amorphous In-Ga-Zn oxide (In:Ga:Zn = 2:1:1), O atom (bonded to 1 In, 1 Ga and 1 Zn at 1.86 to 2.15 Å), defect-free, quenched sample 8
functional: r²SCAN with semicore states
remark: such values missed their lab check; a learned potential made the glass; the sign means little, as η is near 1
C_Q(¹⁷O): 5.59 MHz

amorphous In-Ga-Zn-O (In:Ga:Zn = 3:1:1), O atom (bonded to 2 In and 2 Zn at 1.89 to 2.19 Å), undefected host, quenched structure no. 7
functional: LAK on r²SCAN geometries
remark: such values missed their lab check; a learned potential made the glass
C_Q(¹⁷O): -1.56 MHz

amorphous In-Ga-Zn-O (In:Ga:Zn = 2:3:1), O atom (bonded to 3 In and 1 Ga at 1.96 to 2.37 Å), undefected host, quenched structure no. 3
functional: LAK on r²SCAN geometries
remark: such values missed their lab check; a learned potential made the glass
C_Q(¹⁷O): 2.42 MHz

amorphous In-Ga-Zn oxide (In:Ga:Zn = 4:2:3), O atom (bonded to 2 In, 1 Ga and 1 Zn; to 1 In, 1 Ga and 1 Zn without the defect; 2.97 Å from the defect) at an O vacancy holding one H (charge -1; as H on metal; the missing O was bonded to 1 In, 1 Ga and 1 Zn; nearest metals Ga at 1.8 Å, Zn at 2.5 Å, In at 2.6 Å, Zn at 3.0 Å and In at 3.5 Å)
functional: r²SCAN
remark: such values missed their lab check; a learned potential made the glass; it may ionize in a larger cell; metals trap two of the electrons, and in HSE06 such forms are almost never as stable as charge +1
C_Q(¹⁷O): 2.59 MHz
electric-field-gradient (EFG) asymmetry η: 0.85

amorphous In-Ga-O with In:Ga = 1:1, O atom (bonded to 3 In; 2.45 Å from the defect) at an O vacancy (charge +2; the missing O was bonded to 3 In and 1 Ga; nearest metals In at 2.4 Å, In at 2.4 Å, Ga at 2.5 Å, In at 2.6 Å and Ga at 3.1 Å)
functional: HSE06 on r²SCAN geometries
remark: such values missed their lab check; a learned potential made the glass; includes a lasting rearrangement of the glass
C_Q(¹⁷O): 4.30 MHz

amorphous In-Ga oxide (In:Ga = 1:2), O atom (bonded to 1 In and 2 Ga; 3.78 Å from the defect) at interstitial H (charge +1; as a hydroxyl; nearest metals Ga at 2.4 Å, Ga at 2.4 Å, Ga at 3.0 Å, Ga at 3.1 Å and In at 3.4 Å)
functional: HSE06 on r²SCAN geometries
remark: such values missed their lab check; a learned potential made the glass
C_Q(¹⁷O): 6.37 MHz

amorphous In-Ga oxide (In:Ga = 1:5), O atom (bonded to 1 In and 3 Ga at 1.86 to 2.40 Å), defect-free, quenched sample 7
functional: LAK on r²SCAN geometries
remark: such values missed their lab check; a learned potential made the glass; the sign means little, as η is near 1
C_Q(¹⁷O): 2.43 MHz

amorphous In-Ga-Zn-O (In:Ga:Zn = 4:1:1), O atom (bonded to 3 In and 1 Zn; to 3 In without the defect; 3.19 Å from the defect) at an O vacancy (charge +2; the missing O was bonded to 3 In; nearest metals In at 2.3 Å, In at 2.5 Å, In at 2.8 Å, In at 3.0 Å and In at 3.1 Å)
functional: HSE06 on r²SCAN geometries
remark: such values missed their lab check; a learned potential made the glass
C_Q(¹⁷O): 3.17 MHz